{"compound": "α-molybdenum disilicide", "space_group": "I4/mmm", "method": "DFT-r2SCAN", "product of resistivity and electron mean free path along the least favourable axis [×10⁻¹⁶ Ω m²]": 64.4}
{"compound": "Pb2EuAtF5", "space_group": "P4/nmm", "method": "DFT-r2SCAN", "product of resistivity and electron mean free path along the least favourable axis [×10⁻¹⁶ Ω m²]": 476, "spin polarization of the current [%]": 5}
{"compound": "Zr3NiPd2Zn3", "space_group": "P-62m", "method": "DFT-r2SCAN", "product of resistivity and electron mean free path along the least favourable axis [×10⁻¹⁶ Ω m²]": 19.1}
{"compound": "Sc4SiAsSe2", "space_group": "P2/m", "method": "DFT-r2SCAN", "product of resistivity and electron mean free path along the least favourable axis [×10⁻¹⁶ Ω m²]": 24.8}
{"compound": "SmPdSi", "space_group": "Pnma", "method": "DFT-r2SCAN", "product of resistivity and electron mean free path along the least favourable axis [×10⁻¹⁶ Ω m²]": 23.0}
{"compound": "La2Pt3Au4", "space_group": "Fmmm", "method": "DFT-r2SCAN", "product of resistivity and electron mean free path along the least favourable axis [×10⁻¹⁶ Ω m²]": 25.8}
{"compound": "Ti3BBi", "space_group": "Cmcm", "method": "DFT-r2SCAN", "product of resistivity and electron mean free path along the least favourable axis [×10⁻¹⁶ Ω m²]": 21.1}
{"compound": "Ag8BiTe6", "space_group": "R-3", "method": "r2SCAN+rVV10", "product of resistivity and electron mean free path along the least favourable axis [×10⁻¹⁶ Ω m²]": 102}
{"compound": "HfCo", "space_group": "Immm", "method": "DFT-r2SCAN", "product of resistivity and electron mean free path along the least favourable axis [×10⁻¹⁶ Ω m²]": 47.8}
{"compound": "Sc2IrPd", "space_group": "P4/mmm", "method": "DFT-r2SCAN", "product of resistivity and electron mean free path along the least favourable axis [×10⁻¹⁶ Ω m²]": 15.7}
{"compound": "Mg2MnTi3S8", "space_group": "R-3m", "method": "DFT-r2SCAN", "product of resistivity and electron mean free path along the least favourable axis [×10⁻¹⁶ Ω m²]": 166, "spin polarization of the current [%]": 100}
{"compound": "Fe3Pd4Au", "space_group": "Pmma", "method": "DFT-r2SCAN", "product of resistivity and electron mean free path along the least favourable axis [×10⁻¹⁶ Ω m²]": 16.8, "spin polarization of the current [%]": 74}
{"compound": "Pt5Cu", "space_group": "C2/m", "method": "DFT-r2SCAN", "product of resistivity and electron mean free path along the least favourable axis [×10⁻¹⁶ Ω m²]": 10.4}
{"compound": "CoVSe4", "space_group": "Cm", "method": "r2SCAN+rVV10", "product of resistivity and electron mean free path along the least favourable axis [×10⁻¹⁶ Ω m²]": 153}
{"compound": "V4AlSnC2", "space_group": "P-6m2", "method": "DFT-r2SCAN", "product of resistivity and electron mean free path along the least favourable axis [×10⁻¹⁶ Ω m²]": 48.3}
{"compound": "La4NiIn", "space_group": "C2/c", "method": "DFT-r2SCAN", "product of resistivity and electron mean free path along the least favourable axis [×10⁻¹⁶ Ω m²]": 33.5}
{"compound": "CrRh2O6", "space_group": "P42/mnm", "method": "DFT-r2SCAN", "product of resistivity and electron mean free path along the least favourable axis [×10⁻¹⁶ Ω m²]": 33.9, "spin polarization of the current [%]": 84}
{"compound": "Zr4PdC2", "space_group": "Cmcm", "method": "DFT-r2SCAN", "product of resistivity and electron mean free path along the least favourable axis [×10⁻¹⁶ Ω m²]": 53.7}
{"compound": "LaZn10Al2", "space_group": "Fmmm", "method": "DFT-r2SCAN", "product of resistivity and electron mean free path along the least favourable axis [×10⁻¹⁶ Ω m²]": 19.8}
{"compound": "La3ZnGa2", "space_group": "P4/mmm", "method": "DFT-r2SCAN", "product of resistivity and electron mean free path along the least favourable axis [×10⁻¹⁶ Ω m²]": 23.7}
{"compound": "V2Ru3Ir", "space_group": "P2/m", "method": "DFT-r2SCAN", "product of resistivity and electron mean free path along the least favourable axis [×10⁻¹⁶ Ω m²]": 16.3}
{"compound": "Rh2TiGe", "space_group": "I4/mmm", "method": "DFT-r2SCAN", "product of resistivity and electron mean free path along the least favourable axis [×10⁻¹⁶ Ω m²]": 51.3}
{"compound": "Rh5CuAl6", "space_group": "Immm", "method": "DFT-r2SCAN", "product of resistivity and electron mean free path along the least favourable axis [×10⁻¹⁶ Ω m²]": 30.4}
{"compound": "SrCaNi3", "space_group": "P3m1", "method": "r2SCAN+rVV10", "product of resistivity and electron mean free path along the least favourable axis [×10⁻¹⁶ Ω m²]": 34.5, "spin polarization of the current [%]": -9}